First-principles data

TASK on r2SCAN geometries gives cubic SrTiO3 (Pm-3m) with Ta on 6.25% of the Ti sites (1.0×10²¹ cm⁻³) (periodic array of neutral dopants, at the undoped r2SCAN lattice, no spin-orbit coupling) (remark: the same calculation in HSE06 missed its lab check; forms that distort the whole host were lower) an optical effective mass (undoped host with as many electrons in rigid bands) of 0.761 m_e and a unscreened plasma energy (undoped host with as many electrons in rigid bands) of 1.38 eV.
r2SCAN on r2SCAN+rVV10 geometries predicts that the 2H polytype of WSe2 (P63/mmc) with vanadium replacing 12.5% of the tungsten (2.0×10²¹ dopant atoms per cm³) (periodically doped bulk layered solid, neutral dopants, cell held at the pristine r2SCAN+rVV10 size and shape, no spin-orbit interaction) (remark: the same calculation in HSE06 missed its lab check; the sampled k-points may miss some valleys) has an optical effective mass (undoped host with as many holes in jellium) of 0.911 m_e and a unscreened plasma energy (undoped host with as many holes in jellium) of 1.75 eV.
r2SCAN predicts that Si-substituted AlAs (F-43m, 1.56% Si occupancy on the Al site, 3.4×10²⁰ cm⁻³) (neutral dopants in a periodic supercell, undoped r2SCAN lattice parameters, without SOC) (remark: the same calculation in HSE06 missed its lab check) has an optical effective mass (undoped host with as many electrons in rigid bands) of 0.376 m_e and a unscreened plasma energy (undoped host with as many electrons in rigid bands) of 1.12 eV.
TASK on r2SCAN geometries gives Y-doped cubic SrTiO3 (Pm-3m) with 12.5% of the Sr sites substituted (2.1×10²¹ cm⁻³) (neutral dopants in a periodic supercell, undoped r2SCAN lattice parameters, without SOC) (remark: the same calculation in HSE06 missed its lab check; forms that distort the whole host were lower) an optical effective mass (undoped host with as many electrons in rigid bands) of 0.803 m_e and a unscreened plasma energy (undoped host with as many electrons in rigid bands) of 1.90 eV.
HSE06 on r2SCAN geometries predicts that Ta-doped cubic SrTiO3 (Pm-3m) with 12.5% of the Ti sites substituted (2.1×10²¹ cm⁻³) (neutral dopants in a periodic supercell, undoped r2SCAN lattice parameters, without SOC) (remark: this method missed its lab check; forms that distort the whole host were lower) has an optical effective mass (undoped host with as many electrons in rigid bands) of 0.729 m_e and a unscreened plasma energy (undoped host with as many electrons in rigid bands) of 1.99 eV.
HSE06 on r2SCAN geometries gives F-43m BAs with [Se_As] = 1.1×10²¹ cm⁻³ (3.12% of As sites) (neutral dopants in a periodic supercell, undoped r2SCAN lattice parameters, without SOC) (remark: this method missed its lab check) an optical effective mass (undoped host with as many electrons in rigid bands) of 0.368 m_e and a unscreened plasma energy (undoped host with as many electrons in rigid bands) of 2.07 eV.
r2SCAN predicts that Si3Ge (P-4m2) doped with antimony to 3.8×10²⁰ cm⁻³ (1.04% of the silicon sites) (ordered alloy host, neutral periodic dopants, site surrounded by 2 Si and 2 Ge, undoped r2SCAN lattice kept, Wyckoff site symmetry mm2, no SOC) (remark: the same calculation in HSE06 missed its lab check; another form is close in energy, and other methods may prefer it; the sampled k-points may miss some valleys) has an optical effective mass (undoped host with as many electrons in jellium) of 0.432 m_e and a unscreened plasma energy (undoped host with as many electrons in jellium) of 1.10 eV.
r2SCAN on r2SCAN+rVV10 geometries predicts that 2H-MoSe2 (P63/mmc) with I on 2.08% of the Se sites (6.7×10²⁰ cm⁻³) (bulk layered crystal, periodic array of neutral dopants, at the undoped r2SCAN+rVV10 lattice, no spin-orbit coupling) (remark: the same calculation in HSE06 missed its lab check; the sampled k-points may miss some valleys) has an optical effective mass (undoped host with as many electrons in jellium) of 0.673 m_e and a unscreened plasma energy (undoped host with as many electrons in jellium) of 1.17 eV.
TASK on r2SCAN+rVV10 geometries gives P3̅m1 HfS2 with N at 6.2×10²⁰ cm⁻³ on 2.08% of S sites (periodically doped bulk layered solid, neutral dopants, cell held at the pristine r2SCAN+rVV10 size and shape, no spin-orbit interaction) (remark: the same calculation in HSE06 missed its lab check) an optical effective mass (undoped host with as many holes in rigid bands) of 0.910 m_e and a unscreened plasma energy (undoped host with as many holes in rigid bands) of 0.970 eV.
TASK on r2SCAN geometries predicts that anatase TiO2 (I41/amd) with Sb at 6.25% of the Ti positions and a dopant density of 1.8 × 10²¹ /cm³ (neutral dopants in a periodic supercell, undoped r2SCAN lattice parameters, without SOC) (remark: the same calculation in HSE06 missed its lab check) has an optical effective mass (undoped host with as many electrons in rigid bands) of 1.13 m_e and a unscreened plasma energy (undoped host with as many electrons in rigid bands) of 1.50 eV.
TASK on r2SCAN geometries predicts that SiGe (F-43m) with Mg on 6.25% of the Ge sites (1.5×10²¹ cm⁻³) (ordered alloy, periodic array of neutral dopants, at the undoped r2SCAN lattice, no spin-orbit coupling) (remark: the same calculation in HSE06 missed its lab check) has an optical effective mass (undoped host with as many holes in rigid bands) of 0.364 m_e and a unscreened plasma energy (undoped host with as many holes in rigid bands) of 3.33 eV.
HSE06 on r2SCAN geometries predicts that S-substituted AlP (F-43m, 1.56% S occupancy on the P site, 3.8×10²⁰ cm⁻³) (neutral dopants in a periodic supercell, undoped r2SCAN lattice parameters, without SOC) (remark: this method missed its lab check) has an optical effective mass (undoped host with as many electrons in rigid bands) of 0.375 m_e and a unscreened plasma energy (undoped host with as many electrons in rigid bands) of 1.18 eV.
TASK on r2SCAN geometries predicts that AlP (F-43m) with Be on 1.56% of the Al sites (3.8×10²⁰ cm⁻³) (periodic array of neutral dopants, at the undoped r2SCAN lattice, no spin-orbit coupling) (remark: the same calculation in HSE06 missed its lab check) has an optical effective mass (undoped host with as many holes in rigid bands) of 0.618 m_e and a unscreened plasma energy (undoped host with as many holes in rigid bands) of 0.921 eV.
LAK on r2SCAN geometries predicts that Be-substituted SiGe (F-43m, 1.56% Be occupancy on the Si site, 3.7×10²⁰ cm⁻³) (ordered-alloy model without spin-orbit coupling, periodic arrangement of neutral dopant atoms, undoped bulk r2SCAN cell dimensions) (remark: the same calculation in HSE06 missed its lab check) has an optical effective mass (undoped host with as many holes in rigid bands) of 0.334 m_e and a unscreened plasma energy (undoped host with as many holes in rigid bands) of 1.74 eV.
LAK on r2SCAN geometries predicts that Te-substituted AlSb (F-43m, 3.12% Te occupancy on the Sb site, 5.4×10²⁰ cm⁻³) (without spin-orbit coupling, r2SCAN+rVV10 cell size and shape kept as before doping, periodically spaced neutral dopants) (remark: the same calculation in HSE06 missed its lab check; the sampled k-points may miss some valleys) has an optical effective mass (undoped host with as many electrons in jellium) of 0.416 m_e and a unscreened plasma energy (undoped host with as many electrons in jellium) of 1.33 eV.
r2SCAN on r2SCAN+rVV10 geometries predicts that I-substituted 2H-MoSe2 (P63/mmc, 1% of Se replaced, N_I = 3.2×10²⁰ cm⁻³) (periodically doped bulk layered solid, neutral dopants, cell held at the pristine r2SCAN+rVV10 size and shape, no spin-orbit interaction) (remark: the same calculation in HSE06 missed its lab check) has an optical effective mass (undoped host with as many electrons in rigid bands) of 0.638 m_e and a unscreened plasma energy (undoped host with as many electrons in rigid bands) of 0.835 eV.
HSE06 on r2SCAN geometries gives α-Ga2O3:Hf (R-3c) with Hf_Ga on 6.25% of Ga sites, 2.6×10²¹ cm⁻³ (neutral dopants in a periodic supercell, undoped r2SCAN lattice parameters, without SOC) (remark: this method missed its lab check) an optical effective mass (undoped host with as many electrons in rigid bands) of 0.513 m_e and a unscreened plasma energy (undoped host with as many electrons in rigid bands) of 2.64 eV.
LAK on r2SCAN geometries predicts that C-substituted BP (F-43m, 1.56% C occupancy on the P site, 6.7×10²⁰ cm⁻³) (neutral dopants in a periodic supercell, undoped r2SCAN lattice parameters, without SOC) (remark: the same calculation in HSE06 missed its lab check) has an optical effective mass (undoped host with as many holes in rigid bands) of 0.398 m_e and a unscreened plasma energy (undoped host with as many holes in rigid bands) of 1.52 eV.
LAK on r2SCAN geometries predicts that F-43m BAs with [Si_As] = 1.1×10²¹ cm⁻³ (3.12% of As sites) (neutral dopants in a periodic supercell, undoped r2SCAN lattice parameters, without SOC) (remark: the same calculation in HSE06 missed its lab check) has an optical effective mass (undoped host with as many holes in rigid bands) of 0.357 m_e and a unscreened plasma energy (undoped host with as many holes in rigid bands) of 2.10 eV.
HSE06 on r2SCAN geometries gives F-43m GaP with [Mg_Ga] = 1.5×10²¹ cm⁻³ (6.25% of Ga sites) (neutral dopants in a periodic supercell, undoped r2SCAN lattice parameters, without SOC) (remark: this method missed its lab check) an optical effective mass (undoped host with as many holes in rigid bands) of 0.475 m_e and a unscreened plasma energy (undoped host with as many holes in rigid bands) of 2.12 eV.
HSE06 on r2SCAN geometries gives Ge-doped cubic BN (F-43m) with 3.12% of the B sites substituted (2.7×10²¹ cm⁻³) (neutral dopants in a periodic supercell, undoped r2SCAN lattice parameters, without SOC) (remark: this method missed its lab check) an optical effective mass (undoped host with as many electrons in rigid bands) of 0.431 m_e and a unscreened plasma energy (undoped host with as many electrons in rigid bands) of 2.92 eV.
r2SCAN on r2SCAN+rVV10 geometries predicts that 2H-MoSe2 (P63/mmc) with Hf on 4.17% of the Mo sites (6.7×10²⁰ cm⁻³) (bulk layered crystal, periodic array of neutral dopants, at the undoped r2SCAN+rVV10 lattice, no spin-orbit coupling) (remark: the same calculation in HSE06 missed its lab check; the sampled k-points may miss some valleys) has an optical effective mass (undoped host with as many holes in jellium) of 1.01 m_e and a unscreened plasma energy (undoped host with as many holes in jellium) of 1.36 eV.
r2SCAN gives Si3Ge (P-4m2) doped with boron to 3.8×10²⁰ cm⁻³ (1.04% of the silicon sites) (ordered alloy, periodic array of neutral dopants, site next to 4 Si, undoped r2SCAN lattice, site symmetry -42m, no SOC) (remark: the same calculation in HSE06 missed its lab check; another form is close in energy, and other methods may prefer it) an optical effective mass (undoped host with as many holes in rigid bands) of 0.324 m_e and a unscreened plasma energy (undoped host with as many holes in rigid bands) of 1.27 eV.